Computed values

Within PBEsol, rutile TiO2 ((101) film strained 50% of the way to the lattice of RuO2, space group P21/c, the ideal rutile cell's axes, single domain at 0 K and fixed strain) (remark: the same calculation in r2SCAN+rVV10 missed its lab check; undoped rutile TiO2 comes out much too soft) is found to have a relative permittivity normal to the film between −1 and +1 MV/cm of 340, a P(1 MV/cm) − P(0) along the film normal of 30.01 μC cm⁻² and a stored energy density at an out-of-plane field of 1 MV/cm of 10.79 J/cm³.

rutile-structured TiO<sub>2</sub> with 1 lead substituted for titanium and 1 missing oxygen atom per 16 formula units (lowest arrangement found, stress-free, space group Cm, the ideal rutile cell's axes a ≤ b, single domain at 0 K and fixed strain) was studied in PBEsol (remark: the same calculation in r2SCAN+rVV10 missed its lab check; the rutile cell is partly reconstructed; the rutile cell can't hold a distortion that may lower it; the cell is polar, so this may be a frozen ferroelectric's response; undoped rutile TiO2 comes out much too soft), where its large-signal permittivity along c over ±1 MV/cm equals 239, its polarization change ΔP from 0 to 1 MV/cm along the stiffer of the ±c directions equals 15.30 μC cm⁻², its energy-storage density W at E = 1 MV/cm (E ∥ c, stiffer polarity) equals 7.10 J/cm³, its induced polarization at 1 MV/cm in the softer direction along the c axis equals 26.88 μC cm⁻² and its U<sub>stored</sub> (E = 1 MV/cm, E ∥ c, softer polarity) equals 12.76 J/cm³.

beryllium- and tungsten-doped TiO<sub>2</sub> anatase (1 Be and 1 W in place of titanium in 8 formula units) (lowest arrangement found, stress-free, space group P1, the ideal anatase cell's axes a ≤ b, single domain at 0 K and fixed strain) was studied in r2SCAN+rVV10 with PBEsol's Born charges and ε∞ (remark: this method missed its lab check; the cell is polar, so this may be a frozen ferroelectric's response), where its effective dielectric constant along the a axis over a ±1 MV/cm field range equals 43.5, its dielectric polarisation induced along a by a 1 MV cm⁻¹ field in the lower-permittivity sense equals 3.75 μC cm⁻², its energy-storage density W at E = 1 MV/cm (E ∥ a, stiffer sense) equals 1.87 J/cm³, its field-induced polarization along a at 1 MV/cm (softer sense) equals 3.78 μC cm⁻² and its energy storage density (ESD) at 1 MV/cm in the softer of the ±a directions equals 1.88 J/cm³.

Within r2SCAN+rVV10 with PBEsol's Born charges and ε∞, a coherent periodic TiO<sub>2</sub>/GeO<sub>2</sub> multilayer in the anatase structure with (001)-oriented layers (2 and 2 cation planes in turn, stress-free, space group P21/m, the ideal anatase cell's axes a ≤ b, single domain at 0 K and fixed strain) (remark: this method missed its lab check) is found to have an out-of-plane dielectric constant between fields of ±1 MV/cm of 12.8, a field-induced out-of-plane polarization at 1 MV/cm of 1.05 μC cm⁻² and a W<sub>st</sub> (1 MV/cm, E ⊥ layers) of 0.53 J/cm³.

SrHfO<sub>3</sub> crystallized in a perovskite lattice ((001) film at -1% biaxial strain, space group P21/m, pseudocubic axes a ≤ b, single domain at 0 K and fixed strain) was studied in r2SCAN+rVV10 with PBEsol's Born charges and ε∞ (remark: not checked against measurements), where its relative permittivity normal to the film between −1 and +1 MV/cm equals 28.8, its P(1 MV/cm) − P(0) along the film normal equals 2.46 μC cm⁻² and its stored energy density at an out-of-plane field of 1 MV/cm equals 1.23 J/cm³.

Ruddlesden-Popper Sr4Ti3O10 with 2 La for Sr and 2 Al for Ti in 2 formula units (lowest arrangement found, stress-free, space group P1, the ideal Ruddlesden-Popper cell's axes a ≤ b, single domain at 0 K and fixed strain) was studied in PBEsol (remark: the same calculation in r2SCAN+rVV10 missed its lab check; functionals disagree on whether it's polar; the cell is polar, so this may be a frozen ferroelectric's response), where its ΔD/(ε<sub>0</sub> ΔE) along b between E = ±1 MV/cm equals 55.1, its polarization change ΔP along b under a field of 1 MV/cm applied in the stiffer sense equals 4.79 μC cm⁻², its stored energy density U under an electric field of 1 MV/cm in the less polarizable sense along b equals 2.36 J/cm³, its P<sub>ind</sub> along b at 1 MV/cm (softer field polarity) equals 4.79 μC cm⁻² and its b-axis energy storage density (ESD) at 1 MV/cm in the softer sense equals 2.37 J/cm³.

Within LDA, indium- and vanadium-doped TiO<sub>2</sub> anatase (1 In and 1 V in place of titanium in 8 formula units) (lowest arrangement found, stress-free, space group Cmm2, the ideal anatase cell's axes a ≤ b, single domain at 0 K and fixed strain) (remark: the same calculation in r2SCAN+rVV10 missed its lab check; the cell is polar, so this may be a frozen ferroelectric's response) is found to have an effective dielectric constant along the a axis over a ±1 MV/cm field range of 63.3, an electric-field-induced polarisation in the a direction at 1 MV/cm of 5.52 μC cm⁻² and an energy storage density at 1 MV/cm along the a axis of 2.61 J/cm³.

perovskite BaZrO3 ((111) film at -2% biaxial strain, space group P-1, pseudocubic axes a ≤ b ≤ c, single domain at 0 K and fixed strain) was studied in r2SCAN+rVV10 with PBEsol's Born charges and ε∞ (remark: not checked against measurements; its symmetry isn't settled), where its relative permittivity normal to the film between −1 and +1 MV/cm equals 44.6, its P(1 MV/cm) − P(0) along the film normal equals 3.86 μC cm⁻² and its stored energy density at an out-of-plane field of 1 MV/cm equals 1.91 J/cm³.